Calculated properties

W_Ti substitutional defect at the (131) twin boundary in C54-type TiSi2, substituting on the most open Ti site, one solute atom per 0.73 nm², with a the shortest axis and c the longest; r²SCAN (remark: not checked against measurements); E_seg vs. substitutional solute in bulk TiSi2 (E_seg < 0: segregation favored) 0.54 eV
B substituting for Si at the coincidence interface of C54 TiSi2(001) with Si-terminated 3C-SiC(111), substituting for Si 0.9 Å from the interface plane, one solute atom per 0.59 nm², matched at 3:7 surface cells, rotated by 10.7°, SiC strained by 1.6% and 1%, with a the shortest axis and c the longest; r²SCAN (remark: not checked against measurements; an idealized interface, with no sites tried inside the SiC); E_seg vs. substitutional solute in bulk TiSi2 (E_seg < 0: segregation favored) -1.20 eV
Ti substituting for Si at the metastable form of the coincidence interface of C54 TiSi2(001) with N-terminated wurtzite AlN(000-1), one antisite atom per 0.79 nm², matched at 4:9 surface cells, rotated by 0.1°, AlN strained by 2.5% and 1.9%, with a the shortest axis and c the longest; r²SCAN (remark: not checked against measurements; an idealized interface, with no sites tried inside the AlN; the clean interface may be only metastable); ΔE_seg for the lowest-energy segregation site, bulk TiSi2 substitutional reference (negative = attractive) -1.87 eV
Al substituting for Ti at the coincidence interface of C54 TiSi2(001) with Ru(0001), substituting on the most compressed Ti site, one solute atom per 0.79 nm², matched at 1:3 surface cells, rotated by 29.9°, Ru strained by 2% and 1.4%, with a the shortest axis and c the longest; r²SCAN (remark: not checked against measurements; an idealized interface, with no sites tried inside the Ru); E_seg vs. substitutional solute in bulk TiSi2 (E_seg < 0: segregation favored) -1.84 eV
Ti substituting for Si at the coincidence interface of C54 TiSi2(001) with bcc Ta(110), substituting on the most compressed Si site, one antisite atom per 1.18 nm², matched at 6:15 surface cells, rotated by 10.7°, Ta strained by 1.6% and 0.2%, with a the shortest axis and c the longest; r²SCAN (remark: not checked against measurements; an idealized interface, with no sites tried inside the Ta); E_seg vs. substitutional solute in bulk TiSi2 (E_seg < 0: segregation favored) -0.72 eV
Ti substituting for Si at the coherent interface of C54 TiSi2(001) with O-terminated α-quartz SiO2(0001), substituting for Si 1.0 Å from the interface plane, towards the SiO2, one antisite atom per 0.59 nm², matched at 1:1 surface cells, rotated by 0.1°, SiO2 strained by -2.9% and -3.4%, with a the shortest axis and c the longest; r²SCAN (remark: not checked against measurements; an idealized interface, with no sites tried inside the SiO2; the antisite atom relaxes over 1 Å off that site); E_seg vs. substitutional solute in bulk TiSi2 (E_seg < 0: segregation favored) -2.35 eV
Ti substituting for Si at the coincidence interface of C54 TiSi2(001) with Ta-terminated WC-type TaN(0001), substituting on the most compressed Si site, one antisite atom per 1.38 nm², matched at 7:19 surface cells, rotated by 4.2°, TaN strained by -1.2% and -1.8%, with a the shortest axis and c the longest; r²SCAN (remark: not checked against measurements; an idealized interface, with no sites tried inside the TaN; the host has moments that may be an artifact); E_seg vs. substitutional solute in bulk TiSi2 (E_seg < 0: segregation favored) -0.01 eV
Ti substituting for Si at the metastable form of the coincidence interface of C54 TiSi2(001) with N-terminated TiN(111), one antisite atom per 1.38 nm², matched at 7:19 surface cells, rotated by 4.2°, TiN strained by -3.1% and -3.6%, with a the shortest axis and c the longest; r²SCAN (remark: not checked against measurements; an idealized interface, with no sites tried inside the TiN; the clean interface may be only metastable); ΔE_seg for the lowest-energy segregation site, bulk TiSi2 substitutional reference (negative = attractive) -3.52 eV
B substituting for Si at the coincidence interface of C54 TiSi2(001) with two sheets of graphene, substituting on the most open Si site, one solute atom per 0.59 nm², matched at 1:4 surface cells, rotated by 0.1°, graphene strained by -2.8% and -3.4%, with a the shortest axis and c the longest; r²SCAN+rVV10 (remark: not checked against measurements; an idealized interface, with no sites tried inside the graphene; the solute relaxes over 1 Å off that site); E_seg vs. substitutional solute in bulk TiSi2 (E_seg < 0: segregation favored) -1.11 eV